First-principles data

[CCSD(T)//ωB97X-D3(BJ)] gas-phase formation of RuClF4 and SiCl3F from RuF5 and SiCl4 via ligand exchange (remark: not checked against measurements): enthalpy change of the reaction at 298 K = -126.0 kJ/mol
[rev-vdW-DF2] reaction Co(tmeda)Cl2(g) + 3 SiH3N(CH3)2(g) → CoSi2(s) + tmeda(g) + 3 HN(CH3)2(g) + SiCl2(g) + 3 H2(g), tmeda: tetramethylethylenediamine (remark: this method missed its lab check, putting depositions too far uphill): reaction energy from total electronic energies = -0.59 eV, free energy change of the reaction at 200 °C, 1 bar of each gas = -2.93 eV, free energy change of the reaction at 300 °C, 1 bar of each gas = -3.40 eV, free energy change of the reaction at 400 °C, 1 bar of each gas = -3.87 eV
[transition-state theory on HSE06-D3(BJ)//r2SCAN+rVV10 with a CCSD(T) cluster correction] β-Si3N4(0001) with a mixed termination of 6.0 OH nm⁻² and 6.0 NH nm⁻², etch step (*N)2(*NH)SiF + HF(g) + NH3(g) → (*N)(*NH)SiF2 + *NH + NH3(g) (HF breaking the Si-N back bond (to *N), with NH3 as the proton's relay), lateral cell size: 1.50 nm² (remark: r2SCAN+rVV10 missed its lab check on barriers; a proton is already shared or passed in the adsorbed state; the products lie above the transition state; the surface is metastable, as it has a lower form): log base 10 of the per-second reaction rate constant of the adsorbed species at 25 °C = -6.0, log base 10 of the per-second reaction rate constant of the adsorbed species at 250 °C = 2.3, log base 10 of the per-second reaction rate constant of the adsorbed species at 600 °C = 6.8
[PBEsol ΔSCF on r2SCAN+rVV10 geometries] bare TiN(100), surface Ti atom (bonded to 5 N, and to Cl of the adsorbate; 0.1 Å below the adsorbate-free surface's top heavy atom; one of 2 alike) beside the adsorbed product of the step BCl3 → BCl2* + Cl*, coverage 0.86 per nm² (remark: its lab check passed, but had no case like this; the product may have lower forms): XPS chemical shift of Ti 2p3/2 from the substrate component = 0.05 eV
[r²SCAN] titanium substituted for scandium at the coincidence-site-lattice (CSL) interface of Al3Sc(111) and Ru(0001), on the most compressed Sc site, 1 solute/0.87 nm², 3:13 surface cells, twisted by 16.1°, Ru strained by 2.7% and 2.7% in plane (remark: not checked against measurements; an idealized interface, with no sites tried inside the Ru): segregation energy relative to a substitutional site in bulk Al3Sc (negative = favorable segregation) = -0.33 eV
[r²SCAN] amorphous indium gallium zinc oxide with an atomic ratio of In:Ga:Zn = 3:1:2, O atom (bonded to 1 In, 1 Ga and 1 Zn; 2.90 Å from the defect) at an O vacancy with one H 4.4 Å away (charge -1; as H on metal; the missing O was bonded to 3 In; the metals nearest to the vacant site are In at 1.5 Å, In at 2.2 Å, Ga at 2.5 Å, In at 2.7 Å and In at 3.5 Å) (remark: not checked against measurements; a learned potential made the glass; it may ionize in a larger cell; metals trap two of the electrons, and in HSE06 such forms are almost never as stable as charge +1; includes a lasting rearrangement of the glass; without the cell's charged background, about 0.2 eV higher per unit of positive charge; with the core hole its sign may differ): O 1s BE shift (initial state only) vs. mean O BE of the defect-free film = -0.35 eV, change in the atom's initial-state O 1s binding energy on introducing the defect = -0.01 eV
[r2SCAN on r2SCAN+rVV10 geometries] monoclinic HfO2(-111) fluorinated to 18.3 F atoms/nm², surface Hf atom (bonded to 3 O and 4 F, and to O of the adsorbate; 2.2 Å below the adsorbate-free surface's top heavy atom) beside intact adsorbed dicobalt hexacarbonyl tert-butylacetylene, θ = 0.76 nm⁻² (remark: the surface is metastable, as it has a lower form; a bond of the surface opens): ground-state QTAIM charge of Hf = 2.72 e
[r²SCAN] quartz (silica) (P3221), F_i–N_O, spin magnetic moments of 1 and 0 μB in charge states -1 and -2, respectively (remark: it has rearranged away from the named sites; the pair isn't bound at some charges; such energies were too low in their lab check): Eem for electron capture at q = -1 (vertical, if radiative) = 0.29 eV, optical ionization energy (vertical) for electron detrapping from charge -2 = 4.24 eV, vertical emission energy for recombination of a valence band hole with the defect in charge state -2 = 2.37 eV, vertical hole photoionization energy of the defect in charge state -1 = 6.32 eV
[r2SCAN+rVV10] a parallel bilayer of GeI2 sliding from AbC AbC to AbC BcA stacking, sites lettered from the bottom, anions in capitals: cell parameter a (kept at the isolated-layer value) = 4.221 Å
[r2SCAN-D4/SMD//B3LYP-D4 with no outer waters] [Zn(C2H3O2)2(H2O)4](aq) + C2H3O2⁻(aq) ⇌ [Zn(C2H3O2)3(H2O)3]⁻(aq) + H2O, ligand, in any protonation state: acetate (remark: the same calculation in ωB97M-V/SMD missed its lab check; the method's mean absolute error on like measurements is 10.1 log units): log₁₀ K_bind (25 °C) = 4.2
[PBE0-D3(BJ) on r2SCAN+rVV10 geometries] amorphous SiOCN network in which 11% of the atoms are hydrogen (simulation cell Si40O40N18C10H14), reaction Si-C + HCl → Si-Cl + H-C of one molecule with one Si-C bond, one bond chosen as representative, 1.88 Å long, coordination 2 O + 2 C at the attacked Si and 2 H + 2 Si at the leaving C, angles to the bond at that C 106°, 107°, 120° (remark: not checked against measurements; the glass is a bond-switching model): energy of the pre-reaction complex relative to the gas-phase molecule and the bare glass = -0.47 eV
[r2SCAN+rVV10] Sn-doped monoclinic Hf0.5Zr0.5O2 (P21/c) with 6.25% of cation sites substituted, in-plane cell vectors of the polar phase's (111) plane scaled by +2% biaxial strain, own orientation of lowest energy, one special quasi-random Hf15Zr15Sn2O64 cell: effective coordination number around Sn = 6.6, d_mean(Sn), bond length = 2.115 Å, effective coordination number around Hf = 6.7, d_mean(Hf), bond length = 2.127 Å, effective coordination number around Zr = 6.7, d_mean(Zr), bond length = 2.139 Å
[r2SCAN+rVV10] otherwise adsorbate-free InP(110) surface, reaction Cl* + H* → HCl(g) (recombinative desorption) at two bonded surface atoms (In-Cl and P-H), 1.47 nm² simulation cell: ΔE_ZPE of activation = -0.11 eV, zero-point correction to ΔE_rxn, to the separated products = -0.06 eV
[r2SCAN-D4/SMD//B3LYP-D4 with no outer waters] aqueous conversion of [Ce(C6H4O2)2(H2O)4]⁻ (distorted dodecahedral, doublet, ligand bound by 4 phenolic O) to [Ce(C6H4O2)2(H2O)2]⁻ (pentagonal pyramidal, doublet, ligand bound by 4 phenolic O), balanced by liquid water; ligand, in any protonation state: catecholate (remark: not checked against measurements; Ce's f orbital was held fixed, which can move it by several kJ/mol): standard Gibbs energy change at 25 °C = 1.4 kJ/mol
[DD-r2SCAN] beta-gallium oxide, Zr_Ga–C_O, lowest-energy configuration for each charge state (remark: the pair may not be bound; not checked against measurements): ΔV_rel (q = +1, EF = EV) = 11.8 Å3, relaxation volume ΔV_rel of the +1 charge state, Fermi energy at the conduction band edge = 19.0 Å3, dΔE_f/dε for (001) in-plane biaxial strain (positive in tension), q = +1, εF = 0 at the VBM = -393 meV/%, first derivative of the defect formation energy with respect to tensile strain, [100] uniaxial stress, q = +1, Fermi level pinned at the top of the valence band = -142 meV/%
[rev-vdW-DF2//r2SCAN+rVV10] CoCl2(10-14), ligand transfer Cl* + H(Me2amd) → Me2amd* + HCl (Me2amd = N,N'-dimethylacetamidinate), which hands Me2amd to a top Co atom (originally bonded to 5 Cl), 1.49 nm² cell (remark: not checked against measurements): initial-state adsorption energy E_ads (negative values indicate binding) = -1.44 eV, reaction energy to the adsorbed products, referenced to the separated reactants, excluding desorption = 0.15 eV, reaction energy ΔE = E(separated products) − E(separated reactants), lowest-energy surface structure found = 0.12 eV
[GGA-PBEsol] bare Ru(0001), band of the symmetric Ru-Al stretch of Al bonded to C, O and three Ru (mixed with the skeletal bend at Al bonded to C, O and three Ru; motion of the slab's own bonds; one mode per cell) at the reacting site after the step AlMe2(OiPr) → AlMe(OiPr)* + Me*, 1.0 nm² cell (remark: such values missed their lab check in r2SCAN+rVV10; the product may have lower forms): harmonic frequency = 293 cm^-1
[r2SCAN+rVV10] Ge dangling bond bonded to two Si atoms and one Ge atom near the interface between SiO2 and fully relaxed Si0.5Ge0.5(001), 0.9 Å into the Si0.5Ge0.5 from interface 1, total charge 0, reaction: Ge• + H2S → Ge-SH + H (remark: one path at one site in one model; the released atom ends up bonded, not free; not checked against measurements): reaction energy = 0.30 eV
[r²SCAN] zircon-type ZrSiO4, Cu_Si center: Bader charge on Cu for defect charge state q = 0 = 1.49 e, Bader charge on Cu for defect charge state q = -1 = 1.42 e, Bader charge on Cu for defect charge state q = -2 = 1.21 e, Bader charge on Cu for defect charge state q = -3 = 0.83 e
[r²SCAN] amorphous indium gallium zinc oxide with an atomic ratio of In:Ga:Zn = 1:1:2, O atom (bonded to 1 In, 1 Ga and 2 Zn; 3.03 Å from the defect) at an O vacancy (charge +2; the missing O was bonded to 4 In; nearest metals In at 2.3 Å, In at 2.4 Å, In at 2.4 Å, Zn at 2.8 Å and In at 3.3 Å) (remark: such values missed their lab check; a learned potential made the glass; includes a lasting rearrangement of the glass): ¹⁷O C_Q = -3.18 MHz, electric-field-gradient (EFG) asymmetry η = 0.57
[HSE06 on r2SCAN+rVV10 geometries] polar orthorhombic (Pca21) Hf0.5Zr0.5O2 with Ba on 6.25% of the cation sites and Nb on 12.5% of the cation sites, stress-free, one quasi-random Hf13Zr13Nb4Ba2O64 cell, uniform polarization reversal through the tetragonal structure: theoretical bandgap energy (at the transition state) = 4.2 eV
[r²SCAN] amorphous Ga-Zn oxide (Ga:Zn = 2:1), Ga atom (bonded to 4 O; 3.20 Å from the defect) at an O vacancy with two H 3.4 and 5.8 Å away (charge +2; as one H on metal and a hydroxyl; the missing O was bonded to 2 Ga and 1 Zn; the metals nearest to the vacant site are Ga at 1.7 Å, Ga at 2.0 Å, Zn at 2.2 Å, Ga at 3.3 Å and Zn at 3.4 Å) (remark: not checked against measurements; a learned potential made the glass; includes a lasting rearrangement of the glass; without the cell's charged background, about 0.2 eV higher per unit of positive charge; with the core hole its sign may differ): Ga 1s BE shift (initial state only) vs. mean Ga BE of the defect-free film = -0.10 eV, change in the atom's initial-state Ga 1s binding energy on introducing the defect = 0.32 eV
[DD-r2SCAN] bixbyite indium oxide (Ia-3), Se_O center, total magnetic moment 1 μB for q = +3 and 0 μB for q = +2, metastable configuration at q = +3 (remark: it has rearranged away from the named sites; one charge is never the lowest (negative U); the host itself traps this carrier about as well): ε(+3/+2) − Ev = 0.42 eV, Ec − ε(+3/+2) = 3.10 eV
[r²SCAN] amorphous indium-gallium oxide (2:1 In:Ga), O atom (bonded to 2 In and 1 Ga; 3.90 Å from the defect) at an O vacancy holding one H (charge +1; as H on metal; the missing O was bonded to 2 In and 1 Ga; nearest metals Ga at 2.0 Å, In at 2.1 Å, In at 2.2 Å, In at 3.4 Å and In at 3.6 Å) (remark: not checked against measurements; a learned potential made the glass; includes a lasting rearrangement of the glass; without the cell's charged background, about 0.2 eV higher per unit of positive charge; with the core hole its sign may differ): O 1s BE shift (initial state only) vs. mean O BE of the defect-free film = 0.23 eV, change in the atom's initial-state O 1s binding energy on introducing the defect = -0.12 eV
[harmonic transition-state theory on r2SCAN+rVV10//rev-vdW-DF2] reaction SiH4* + Cl* → SiH3* + HCl* on Ni-terminated δ-Ni2Si(100) (axes b < a < c) precovered with 5.7 Cl per nm², periodic surface cell of 1.05 square nanometres (remark: the same calculation in rev-vdW-DF2 missed its lab check on clean surfaces' barriers; the barrier may be too high, as the path starts above the reactants' lowest state): log10 k_fwd (s⁻¹ per site, unit coverages) at 200 °C = -5.2, log10 k_fwd (s⁻¹ per site, unit coverages) at 300 °C = -1.9, log10 k_fwd (s⁻¹ per site, unit coverages) at 400 °C = 0.4
[HSE06-D3(BJ)//r2SCAN+rVV10] H/Ge(100)-(2×1) with H-Ge-Ge-H dimers, etch step (*Ge)2(*GeH)Ge• + Br2(g) → (*Ge)2(*GeH)GeBr + Br(g) (the dangling bond taking Br from Br2), lateral cell size: 1.28 nm² (remark: not checked against measurements; other bonds change too): E_des of the gaseous product = 1.21 eV
[binary-encounter-Bethe (BEB) theory on G0W0 levels//ωB97X-D3(BJ)] gaseous RuF2Cl2, name: dichlorodifluororuthenium (remark: not checked against measurements; a ground state's spin is unsure): Maxwellian-averaged ionization rate coefficient at an electron temperature of 2 eV = 1.8e-16 m³/s, Maxwellian-averaged ionization rate coefficient at an electron temperature of 3 eV = 1.8e-15 m³/s, Maxwellian-averaged ionization rate coefficient at an electron temperature of 5 eV = 1.4e-14 m³/s, Maxwellian-averaged ionization rate coefficient at an electron temperature of 10 eV = 8.3e-14 m³/s
[ωB97X-D3(BJ)] protonolysis reaction Pt(CH3)2(CO)2(g) + N2H4(g) → Pt(NH2NH)(CH3)(CO)2(g) + CH4(g): reacting Pt-C bond length in reactant 1 = 2.09 Å, Mayer's bond order for the reacting platinum-carbon bond in the first-listed reactant = 0.88, Hirshfeld charge of Pt in the first reactant = 0.27 e, r(H-N) for the reacting bond of reactant 2 = 1.02 Å, Mayer bond index for the H-N bond that reacts in the second reactant = 0.99
[rev-vdW-DF2] bare (111)-oriented rhodium surface, ordered monolayer of the phosphonic acid C10H6F17O3P (R-PO(OH)2 → RPO3H* + ½ H2, R = 1H,1H,2H,2H-perfluorodecyl) (remark: this kind of calculation missed its lab check): energetically most favorable coverage on a per-molecule basis (out of 2.3, 2.68 and 3.22) = 3.22 molecules/nm²
[PBEsol ΔSCF on r2SCAN geometries] zinc blende gallium phosphide, Ti_Ga center, charge +1, atom: P with 1 Ti at 2.39 Å and 3 Ga at 2.39 Å, 2.4 Å from the defect (remark: such values missed their lab check, which had only other elements; one k-point can split like atoms by about 0.3 eV): change in phosphorus 2p binding energy from its perfect-crystal value = 0.14 eV
[RPBE//rev-vdW-DF2] dissociation step Mo(HCl)(NH2)Cl4(ad) → Mo(NH2)Cl4(ad) + HCl(ad) on β-Mo2N(001) with mixed Mo/N termination: transition-state energy relative to the adsorbed reactant = 0.00 eV
[HSE06-D3(BJ)//r2SCAN+rVV10 with a ωB97M-V cluster correction] otherwise H-covered Ge(001)-2×1, reaction CH3* + H* → CH4(g) (recombinative desorption) at neighbouring atoms of two dimers in one row (Ge-CH3 and Sn-H), 2.56 nm² cell (remark: r2SCAN+rVV10 missed its lab check on barriers): energy barrier = 2.68 eV, activation energy of the reverse reaction starting from the adsorbed products = 1.84 eV